First-principles data

Formula  Space group  Case  Method  ⟨dNN⟩ [Å]  Minimum first-shell coordination distance d_min of O [Å]  Longest O–neighbour distance in the first coordination sphere [Å]
La3O6Y  R-3  -3% biaxial strain in the (0001) plane, other dimensions held  DFT (PBE)  2.279  2.238  2.482